Simulation summary

Formula & System & Method & Bond order (Wiberg) of the nascent Y–Cl bond \\
\hline
the first transition state in the aqueous cleavage of the Y-O bond of Y(OH)F(H2O)-OY(OH)2(H2O) (a cluster model of Y2O3) by HCl & 3 further explicit waters, etchant at 1 mol/L, its parts already together, a path on which the metal first binds the new group; at this point: Y-Cl forms & ωB97M-V/SMD//B3LYP-D4 & 0.15 \\